Calculated properties

| compound | system | theory | remark | result |
|---|---|---|---|---|
| CsCl-type RuAl(110) with a thin melt-quenched SiC cap | layer with 44 atoms nm⁻², mean of 2 structures, cell cross-section 101 Å² | LAK + Boltzmann transport | the same calculation in r2SCAN missed its lab check on pure metals; a learned potential made the layer | diffuse scattering fraction 1 - p (0 for specular scattering) 0.477; dρ/d(1/t) per surface in the thick-film limit, averaged over transport directions 5.22 μΩ cm nm; thickness-normalised excess resistivity Δρ·d for one surface of a thick film, current in the [001] direction 1.84 μΩ cm nm; thickness-normalised excess resistivity Δρ·d for one surface of a thick film, current in the [1$\bar{1}$0] direction 8.62 μΩ cm nm |
| (110)-oriented θ-CuAl$_2$ surface ending in a layer of Al and bearing a single N adatom in each cell | cut with its top layer 1.35 Å above the next (Al) layer, termination variant 1, 163 Å² surface cell | PBEsol + Boltzmann transport | the same calculation in r2SCAN missed its lab check on pure metals | diffuse scattering fraction 1 - p (0 for specular scattering) 0.643; dρ/d(1/t) per surface in the thick-film limit, averaged over transport directions 8.03 μΩ cm nm; thickness-normalised excess resistivity Δρ·d for one surface of a thick film, current in the [001] direction 7.25 μΩ cm nm; thickness-normalised excess resistivity Δρ·d for one surface of a thick film, current in the [1$\bar{1}$0] direction 8.82 μΩ cm nm; diffuse electron scattering cross section per defect 43.5 Å²; ρt (defective) − ρt (clean), scaled to an areal defect density of 1 nm⁻² 5.43 μΩ cm nm |
| Ru adatom on bcc Mo(100), one per surface cell | surface unit cell of area 159 Å² | PBEsol + Boltzmann transport | the same calculation in r2SCAN missed its lab check; the bare face reconstructs in this cell | diffuse scattering fraction 1 - p (0 for specular scattering) 0.738; Δρ·d per surface, thick-film limit 9.04 μΩ cm nm; diffuse electron scattering cross section per defect 18.3 Å²; ρt (defective) − ρt (clean), scaled to an areal defect density of 1 nm⁻² 2.24 μΩ cm nm |
| clean, atomically smooth (100) surface of body-centered cubic tungsten | surface unit cell of area 161 Å² | PBEsol+SOC + Boltzmann transport | the same calculation in r2SCAN missed its lab check; the bare face reconstructs in this cell | diffuse scattering fraction 1 - p (0 for specular scattering) 0.421; Δρ·d per surface, thick-film limit 8.51 μΩ cm nm; diffuse fraction (1 − p) for the unrelaxed atomic positions, 0 for mirror-like reflection 0.584; slope of film resistivity versus inverse thickness per surface, thick-film limit, if surface scattering were fully diffuse 20.21 μΩ cm nm |
| MnP-type NiSi(010) + 1 adsorbed C atom per cell | surface unit cell of area 114 Å² | LAK + Boltzmann transport | the same calculation in r2SCAN missed its lab check on pure metals | diffuse scattering fraction 1 - p (0 for specular scattering) 0.794; dρ/d(1/t) per surface in the thick-film limit, averaged over transport directions 17.27 μΩ cm nm; thickness-normalised excess resistivity Δρ·d for one surface of a thick film, current in the [100] direction 13.77 μΩ cm nm; thickness-normalised excess resistivity Δρ·d for one surface of a thick film, current in the [001] direction 20.77 μΩ cm nm; diffuse electron scattering cross section per defect 44.9 Å²; ρt (defective) − ρt (clean), scaled to an areal defect density of 1 nm⁻² 9.77 μΩ cm nm |
| L10 TiAl(111) with one adsorbed F atom per cell | surface unit cell of area 111 Å² | LAK + Boltzmann transport | the same calculation in r2SCAN missed its lab check on pure metals | diffuse scattering fraction 1 - p (0 for specular scattering) 0.831; dρ/d(1/t) per surface in the thick-film limit, averaged over transport directions 15.14 μΩ cm nm; thickness-normalised excess resistivity Δρ·d for one surface of a thick film, current in the [1$\bar{1}$0] direction 11.71 μΩ cm nm; thickness-normalised excess resistivity Δρ·d for one surface of a thick film, current in the [11$\bar{2}$] direction 18.56 μΩ cm nm; diffuse electron scattering cross section per defect 2.6 Å²; ρt (defective) − ρt (clean), scaled to an areal defect density of 1 nm⁻² 0.47 μΩ cm nm |
| Al-terminated D022 Al3Hf(001) with a flat, clean surface | smallest surface unit cell | r²SCAN + Boltzmann transport | this method missed its lab check on pure metals | diffuse scattering fraction 1 - p (0 for specular scattering) 0.229; Δρ·d per surface, thick-film limit 5.93 μΩ cm nm; diffuse fraction (1 − p) for the unrelaxed atomic positions, 0 for mirror-like reflection 0.216; slope of film resistivity versus inverse thickness per surface, thick-film limit, if surface scattering were fully diffuse 25.89 μΩ cm nm |
| L12 Al3Li(111) under a thin melt-quenched SiO2 layer | layer with 38 atoms nm⁻², mean of 2 structures, cell cross-section 111 Å² | r²SCAN + Boltzmann transport | this method missed its lab check on pure metals; a learned potential made the layer | diffuse scattering fraction 1 - p (0 for specular scattering) 0.916; Δρ·d per surface, thick-film limit 13.26 μΩ cm nm |
| fcc Ir(111) surface covered by a thin Ru layer quenched from the melt | layer with 31 atoms nm⁻², mean of 2 structures, cell cross-section 102 Å² | PBEsol + Boltzmann transport | the same calculation in r2SCAN missed its lab check; a learned potential made the layer; so thin a layer can crystallize, which makes the result depend on the cell | diffuse scattering fraction 1 - p (0 for specular scattering) 0.508; Δρ·d per surface, thick-film limit 2.98 μΩ cm nm |
| Si-terminated fluorite CoSi2(100) with a flat, clean surface | smallest surface unit cell | PBEsol + Boltzmann transport | the same calculation in r2SCAN missed its lab check on pure metals; the bare face reconstructs in a wider cell | diffuse scattering fraction 1 - p (0 for specular scattering) 0.085; Δρ·d per surface, thick-film limit 1.40 μΩ cm nm; diffuse fraction (1 − p) for the unrelaxed atomic positions, 0 for mirror-like reflection 0.090; slope of film resistivity versus inverse thickness per surface, thick-film limit, if surface scattering were fully diffuse 16.54 μΩ cm nm |
| fcc Cu(111) capped with a thin melt-quenched Cu$_2$O layer | layer with 41 atoms nm⁻², mean of 2 structures, cell cross-section 89 Å² | r²SCAN + Boltzmann transport | this method missed its lab check; a learned potential made the layer | diffuse scattering fraction 1 - p (0 for specular scattering) 0.637; Δρ·d per surface, thick-film limit 7.43 μΩ cm nm |
| CsCl-type IrAl(110) roughened by a compact island of about half a monolayer of its own atoms | surface unit cell of area 101 Å² | LAK + Boltzmann transport | the same calculation in r2SCAN missed its lab check on pure metals; a wider cell would probably scatter more | diffuse scattering fraction 1 - p (0 for specular scattering) 0.453; dρ/d(1/t) per surface in the thick-film limit, averaged over transport directions 22.13 μΩ cm nm; thickness-normalised excess resistivity Δρ·d for one surface of a thick film, current in the [001] direction 16.18 μΩ cm nm; thickness-normalised excess resistivity Δρ·d for one surface of a thick film, current in the [1$\bar{1}$0] direction 28.28 μΩ cm nm |
| Si-terminated C54 TiSi2(010) with 16.0 O atoms per nm², deposited at random and annealed | mean of 2 samples, cut with its top layer 0.72 Å above the next (Ti) layer, 163 Å² surface cell, with a the shortest axis and c the longest | LAK + Boltzmann transport | the same calculation in r2SCAN missed its lab check on pure metals; the bare face reconstructs in this cell | diffuse scattering fraction 1 - p (0 for specular scattering) 0.788; dρ/d(1/t) per surface in the thick-film limit, averaged over transport directions 15.26 μΩ cm nm; thickness-normalised excess resistivity Δρ·d for one surface of a thick film, current in the [100] direction 14.68 μΩ cm nm; thickness-normalised excess resistivity Δρ·d for one surface of a thick film, current in the [001] direction 15.86 μΩ cm nm |
| I4/mmm Pt2Si(112) with one adsorbed F atom per cell | 137 Å² surface cell | r²SCAN + Boltzmann transport | this method missed its lab check on pure metals | diffuse scattering fraction 1 - p (0 for specular scattering) 0.783; dρ/d(1/t) per surface in the thick-film limit, averaged over transport directions 23.48 μΩ cm nm; thickness-normalised excess resistivity Δρ·d for one surface of a thick film, current in the [11$\bar{1}$] direction 20.28 μΩ cm nm; thickness-normalised excess resistivity Δρ·d for one surface of a thick film, current in the [1$\bar{1}$0] direction 26.63 μΩ cm nm; diffuse electron scattering cross section per defect -0.8 Å²; ρt (defective) − ρt (clean), scaled to an areal defect density of 1 nm⁻² -0.24 μΩ cm nm |
| Si-terminated fluorite NiSi2(111) under a thin melt-quenched Si3N4 layer | 151 Å² surface cell, crystal cut with its topmost layer 0.78 Å above the adjacent (Ni) layer, covered by 51 atoms/nm², mean of 2 samples | PBEsol + Boltzmann transport | the same calculation in r2SCAN missed its lab check on pure metals; a learned potential made the layer | diffuse scattering fraction 1 - p (0 for specular scattering) 0.756; Δρ·d per surface, thick-film limit 21.41 μΩ cm nm |
| bcc Mo(110) under a thin melt-quenched Ta layer | layer of 28 atoms per nm², mean of 2 samples, 112 Å² surface cell | r²SCAN + Boltzmann transport | this method missed its lab check; a learned potential made the layer; so thin a layer can crystallize, which makes the result depend on the cell; the samples are probably one ordered structure | diffuse scattering fraction 1 - p (0 for specular scattering) 0.089; dρ/d(1/t) per surface in the thick-film limit, averaged over transport directions 0.93 μΩ cm nm; thickness-normalised excess resistivity Δρ·d for one surface of a thick film, current in the [001] direction 1.08 μΩ cm nm; thickness-normalised excess resistivity Δρ·d for one surface of a thick film, current in the [1$\bar{1}$0] direction 0.79 μΩ cm nm |
| hcp Ru(0001) with an ordered adlayer of one O atom per primitive surface cell | smallest surface unit cell | PBEsol + Boltzmann transport | the same calculation in r2SCAN missed its lab check; the layer's order was imposed; the layer has no moiré or disorder to scatter from | diffuse scattering fraction 1 - p (0 for specular scattering) 0.030; Δρ·d per surface, thick-film limit 0.22 μΩ cm nm |
| (110) surface of PtAl$_2$ in the fluorite structure after adsorption of one N atom per simulation cell | surface unit cell of area 148 Å² | PBEsol+SOC + Boltzmann transport | the same calculation in r2SCAN missed its lab check on pure metals | diffuse scattering fraction 1 - p (0 for specular scattering) 0.647; dρ/d(1/t) per surface in the thick-film limit, averaged over transport directions 9.99 μΩ cm nm; thickness-normalised excess resistivity Δρ·d for one surface of a thick film, current in the [1$\bar{1}$0] direction 9.84 μΩ cm nm; thickness-normalised excess resistivity Δρ·d for one surface of a thick film, current in the [001] direction 10.14 μΩ cm nm; diffuse electron scattering cross section per defect 45.0 Å²; ρt (defective) − ρt (clean), scaled to an areal defect density of 1 nm⁻² 6.95 μΩ cm nm |
| Al-terminated CsCl-type NiAl(100) roughened by a half-monolayer strip of its own atoms between two straight steps | step edges separated by terraces of approximately 14.3 Å, cell area in the surface plane 82 Å² | LAK + Boltzmann transport | the same calculation in r2SCAN missed its lab check on pure metals | diffuse scattering fraction 1 - p (0 for specular scattering) 0.508; dρ/d(1/t) per surface in the thick-film limit, averaged over transport directions 5.73 μΩ cm nm; surface-scattering resistivity × thickness per surface of a thick film, for transport along the steps in the [010] direction 4.62 μΩ cm nm; thickness times the resistivity added by one surface of a thick film, for current crossing the steps along [001] 6.83 μΩ cm nm |
| one chlorine atom per cell adsorbed on Si-terminated fluorite NiSi$_2$(111) | (Ni) subsurface layer 0.78 Å below the top layer as cut, in-plane cell area 151 Å² | PBEsol + Boltzmann transport | the same calculation in r2SCAN missed its lab check on pure metals | diffuse scattering fraction 1 - p (0 for specular scattering) 0.532; Δρ·d per surface, thick-film limit 15.07 μΩ cm nm; diffuse electron scattering cross section per defect 5.2 Å²; ρt (defective) − ρt (clean), scaled to an areal defect density of 1 nm⁻² 1.47 μΩ cm nm |
| Al-terminated C15 Al2La(111) with a flat, clean surface | as-cut d$_{12}$ = 1.76 Å, second layer (La), 1x1 surface unit cell | r²SCAN + Boltzmann transport | this method missed its lab check on pure metals | diffuse scattering fraction 1 - p (0 for specular scattering) 0.941; Δρ·d per surface, thick-film limit 29.14 μΩ cm nm; diffuse fraction (1 − p) for the unrelaxed atomic positions, 0 for mirror-like reflection 0.953; slope of film resistivity versus inverse thickness per surface, thick-film limit, if surface scattering were fully diffuse 30.98 μΩ cm nm |
| hcp Ru(11$\bar{2}$0) surface covered by a thin RuO$_2$ layer quenched from the melt | layer with 41 atoms nm⁻², mean of 2 structures, cell cross-section 80 Å² | PBEsol + Boltzmann transport | the same calculation in r2SCAN missed its lab check; a learned potential made the layer | diffuse scattering fraction 1 - p (0 for specular scattering) 0.764; dρ/d(1/t) per surface in the thick-film limit, averaged over transport directions 5.91 μΩ cm nm; thickness-normalised excess resistivity Δρ·d for one surface of a thick film, current in the [0001] direction 3.42 μΩ cm nm; thickness-normalised excess resistivity Δρ·d for one surface of a thick film, current in the [1$\bar{1}$00] direction 8.41 μΩ cm nm |
| fcc-Rh(111) with post-deposition-annealed O, 4.0 atoms/nm² placed at random | mean value from 2 model surfaces, 100 Å² per periodic surface cell | r²SCAN + Boltzmann transport | this method missed its lab check | diffuse scattering fraction 1 - p (0 for specular scattering) 0.894; Δρ·d per surface, thick-film limit 4.64 μΩ cm nm |
| fcc Ir(111) slab with one Ti adsorbate atom per surface supercell | surface unit cell of area 102 Å² | PBEsol+SOC + Boltzmann transport | the same calculation in r2SCAN missed its lab check | diffuse scattering fraction 1 - p (0 for specular scattering) 0.686; Δρ·d per surface, thick-film limit 4.27 μΩ cm nm; diffuse electron scattering cross section per defect 19.5 Å²; ρt (defective) − ρt (clean), scaled to an areal defect density of 1 nm⁻² 1.22 μΩ cm nm |